First-principles data

HSE06 + SOC gives Sr4Bi6O19 in I23 a undoped Seebeck coefficient (900 K) of -836 μV/K.